{"formula": "2H-aluminum nitride", "case": "substitutional hafnium on the aluminum site paired with a native nitrogen interstitial, in the q = -2 charge state", "xc": "DFT (r2SCAN)", "Bader charge of N (one atom 3.0 Å from the defect's centre) [e]": -2.35, "Bader charge of Al (one atom 3.0 Å from the defect's centre) [e]": 2.42, "Bader charge of Al (one atom 3.3 Å from the defect's centre) [e]": 2.40, "Bader charge of N (mean over 2 atoms 3.4 Å from the defect's centre) [e]": -2.39, "Bader charge of Al (one atom 3.5 Å from the defect's centre) [e]": 2.39, "Bader charge of Al (one atom 4.7 Å from the defect's centre) [e]": 2.39}
{"formula": "aminated m-HfO2(001) surface with bridging NH2 and bridging OH coverages of 3.8 and 3.8 nm⁻², respectively", "case": "surface N atom (bonded to 2 H, and to O of the adsorbate; donating an H bond to O; 2.0 Å above the adsorbate-free surface's top heavy atom) beside reacted O3 (split into HO2 (with H from the slab, on Hf) and H2NO (with NH2 from the slab, with no bond to the surface)), coverage 0.95 × 10¹⁴ cm⁻²", "xc": "r²SCAN on r²SCAN+rVV10 geometries", "remark": "the surface is metastable, as it has a lower form; other products may be lower", "Bader charge of N (ground state) [e]": -0.19}
{"formula": "(101) facet of SiO2 in the α-cristobalite phase capped with 4.9 OCH3 per nm²", "case": "N atom (in NH2; bonded to 2 H, and to C of the surface; accepting an H bond from O, donating an H bond to O) of reacted NH3 (split into CH5N (with CH3 from the slab, with no bond to the surface) and H (on O)), coverage 0.61 × 10¹⁴ cm⁻²", "xc": "r²SCAN on r²SCAN+rVV10 geometries", "remark": "other products may be lower", "Bader charge of N (ground state) [e]": -1.19, "Bader charge of N (with the core hole, counting its charge) [e]": -1.20, "adsorbate's gain of Bader electrons with the core hole (which overstates the charge transfer)": 0.45}
{"formula": "beta-Si3N4", "sg": "P63/m", "case": "Hf on Si's site next to a vacancy of N, charge +3, on the N site with 3 Si at 1.73 Å", "xc": "DFT (r2SCAN)", "remark": "the vacancy's electrons may be shared out unevenly", "Bader charge of N (one atom 2.3 Å from the defect's centre) [e]": -2.07, "Bader charge of N (mean over 2 atoms 2.4 Å from the defect's centre) [e]": -2.04, "Bader charge of N (mean over 3 atoms 2.7 Å from the defect's centre) [e]": -2.29, "Bader charge of Si (one atom 3.0 Å from the defect's centre) [e]": 2.92, "Bader charge of Si (one atom 3.1 Å from the defect's centre, the lower in value of 2 sorts there) [e]": 2.92, "Bader charge of Si (mean over 2 atoms 3.1 Å from the defect's centre, the higher in value of 2 sorts there) [e]": 3.08}